Simulation summary

Q: What does PBEsol give for trigonal Nb₂Ta₂CN (P3m1)?
A: The lowest zone-centre optic mode frequency (negative when imaginary) is 73.70 cm-1, the phonon contribution to the basal-plane electrical resistivity at room temperature is 20.73 uOhm cm, the phonon-limited resistivity along the c axis at room temperature is 16.57 uOhm cm, the dimensionless electron–phonon coupling λel-ph is 0.437 and the mean free path of electrons at room temperature is 6.715 nm.

Task: estimate the r²SCAN result for trigonal AlInScN₃ (P3m1) (at 2 GPa).
Answer: lowest zone-centre optic mode frequency (negative when imaginary) 138.6 cm-1, direction-averaged lattice contribution to the thermal conductivity at room temperature 10.17 W/m-K, lattice thermal conductivity perpendicular to the c axis at room temperature 10.62 W/m-K, c-axis lattice thermal conductivity at room temperature 9.257 W/m-K and average lattice thermal conductivity of the isotopically pure crystal at room temperature 10.17 W/m-K

Task: estimate the PET-OMat-S (machine-learned potential) result for orthorhombic CuNiRuTa (Pmmm) (biaxially strained by -2.4% in the (001) plane).
Answer: lowest zone-centre optic mode frequency (negative when imaginary) 130.8 cm-1

Task: estimate the PET-OMat-S (machine-learned potential) result for SrHfNb2O8 (P-3m1).
Answer: lowest zone-centre optic mode frequency (negative when imaginary) -45.38 cm-1

Q: What does r²SCAN give for tetragonal GaCuCl₄ (I-4) (biaxially strained by -1% in the (001) plane)?
A: The lowest zone-centre optic mode frequency (negative when imaginary) is 58.70 cm-1, the ε∞ (isotropic average) is 3.163, the n_avg (long-wavelength limit, mean over directions) is 1.778 and the optical birefringence (extraordinary minus ordinary) is 0.073.

Task: estimate the MACE-MPA-0 (machine-learned potential) result for TaCu (Cmcm).
Answer: lowest zone-centre optic mode frequency (negative when imaginary) 65.28 cm-1

Q: What does BEEF-vdW give for L12 Rh₃Ti (+3% uniaxial deformation along [111])?
A: The lowest zone-centre optic mode frequency (negative when imaginary) is 137.3 cm-1.

Task: estimate the LDA result for VWNbRu (F-43m).
Answer: lowest zone-centre optic mode frequency (negative when imaginary) 169.8 cm-1

Task: estimate the PBEsol result for orthorhombic Al₂NP (Pmn2₁) (biaxially strained by +1% in the (001) plane).
Answer: lowest zone-centre optic mode frequency (negative when imaginary) 82.43 cm-1, direction-averaged lattice contribution to the thermal conductivity at room temperature 26.52 W/m-K and average lattice thermal conductivity of the isotopically pure crystal at room temperature 26.52 W/m-K

Task: estimate the HSE06 result for Hf2GaB6 (P6/mmm).
Answer: lowest zone-centre optic mode frequency (negative when imaginary) 67.34 cm-1

Q: What does HSE06 give for inverse Heusler Mn2RuSn (F-43m)?
A: The lowest zone-centre optic mode frequency (negative when imaginary) is 143.1 cm-1.

Task: estimate the HSE06+D3(BJ) result for trigonal ordered WS₁.₂₅Se₀.₇₅ (P3m1) (at 0.5 GPa).
Answer: lowest zone-centre optic mode frequency (negative when imaginary) 23.86 cm-1